| formula | space group | method | DOS within ~0.2 eV of EF [states/eV per atom] | spin polarisation in the vicinity of the Fermi level [%] | largest local magnetic moment (spin contribution) [μ_B] |
|---|---|---|---|---|---|
| tetragonal Fe₂USi₂ | I4/mmm, #139 | r2SCAN meta-GGA | 0.698 | 35.10 | 2.102 |